Calculated properties

We ran Boltzmann equation in r2SCAN+rVV10, with Ga's mass set to 27 on MgGa<sub>2</sub>S<sub>4</sub> (magnesium gallium sulfide) in I-4 (temperature: 300, mass of: Ga, mass: 27.0) and found that its mean lattice thermal conductivity at 300 K by the Boltzmann equation in r2SCAN, with one element's mass changed is 12.12 W/(m K), its lattice thermal conductivity in its best direction at 300 K by the Boltzmann equation in r2SCAN, with one element's mass changed is 14.99 W/(m K), its lattice thermal conductivity in its worst direction at 300 K by the Boltzmann equation in r2SCAN, with one element's mass changed is 10.69 W/(m K), its ratio of the best direction's lattice thermal conductivity to the worst's at 300 K by the Boltzmann equation in r2SCAN, with one element's mass changed is 1.40, its mean lattice thermal conductivity with one isotope of each element at 300 K by the Boltzmann equation in r2SCAN, with one element's mass changed is 12.31 W/(m K) and its mean width of the phonons, as a share of their frequency, at 300 K by the Boltzmann equation in r2SCAN, with one element's mass changed is 0.80 %.

We ran hybrid DFT (HSE06) on GeAs<sub>4</sub>Te<sub>7</sub> in P-3m1 and found that its theoretical band gap is 0.54 eV.

We ran DFT (r2SCAN) on NaHoSe2 in R-3m (temperature: 300, grain: 20) and found that its lattice thermal conductivity in its best direction at 300 K by the Boltzmann equation in r2SCAN is 4.32 W/(m K), its mean lattice thermal conductivity with one isotope of each element at 300 K by the Boltzmann equation in r2SCAN is 3.39 W/(m K), its share of the heat-carrying phonons' scattering that is by four-phonon collisions at 300 K by the Boltzmann equation in r2SCAN is 12.3 %, its free path beyond which half of the heat is carried at 300 K by the Boltzmann equation in r2SCAN is 17.3 nm, its lattice thermal conductivity along a at 300 K by the Boltzmann equation in r2SCAN is 4.32 W/(m K) and its lattice thermal conductivity along b at 300 K by the Boltzmann equation in r2SCAN is 4.32 W/(m K).

We ran DFT (r2SCAN) on the (112) face of Ca<sub>3</sub>UO<sub>6</sub> (calcium uranium oxide) in P2<sub>1</sub>/c and found that its surface energy is 1.10 J/m2.